With GGA-PBEsol, we obtain for Mg6S3Te2Se [P31m, no. 157] (remark: doubtful) a hole mass (harmonic mean over directions) of 0.525 m_e.

With vdW-DF-C09, we obtain for CdZnS2 [P3m1, no. 156] ((10-10) in-plane biaxial strain of +3%, no out-of-plane cell relaxation) a hole mass (harmonic mean over directions) of 0.401 m_e, an energy relative to the unstrained cell of 18.31 meV/atom and a mean in-plane stress, positive in tension of 4.108 GPa.